r2SCAN+rVV10 gives the band of the rock of CH3 bonded to C (mixed with the symmetric N-C stretch of CH bonded to two C and N; the 5th highest in wavenumber of 8 such; one mode per cell) at the reacting site after the step SiH3(NiPr2) → SiH3* + NiPr2* on adsorbate-free Mo(110) (1.1 nm² surface cell) (remark: the product may have lower forms) an assigned motion's contribution to the vibrational band of 60 %.